- Si(100)-(2×1), with one NH2 and one H on each dimer, and every NH2 on the same side of the row, gain peak (mostly the symmetric C-H stretch of CH3 bonded to Si) in the infrared difference spectrum (after less before, reacting groups only, field normal to the surface, 20 cm-1 line width) of the step N-H* + SiMe3(NMe2) → N-SiMe3* + HNMe2, 1.2 nm² cell: r2SCAN+rVV10 (remark: not checked against measurements; the product may have lower forms) infrared intensity gained (per cell, as that of one line of the same height) 2.7 km/mol